Calculated properties

When the Cl-terminated Si(111) surface, one Cl atop each top Si atom, after F substitution of 0.9 Cl nm⁻² (surface unit cell of 1.15 nm²) is calculated with r2SCAN+rVV10 (remark: from a provisional projection), the mean F-Si ICOHP for added F bonded to 1 Si is -8.11 eV and the mean ICOBI per F–Si bond, added F with 1 Si neighbors is 0.67.